First-principles data

1. Na3CrGe12Te16 (R3m): r²SCAN energy of formation -0.21 eV per atom
2. wurtzite ZnO (P63mc): r2SCAN+rVV10 energy of formation -1.67 eV per atom [measured: formation enthalpy = -350.5 kJ/mol (hexagonal, 298 K)]
3. Ti4Al2C3 (R-3m): r²SCAN energy of formation -0.79 eV per atom
4. MgAl2Se4 (R-3m): r2SCAN+rVV10 energy of formation -1.13 eV per atom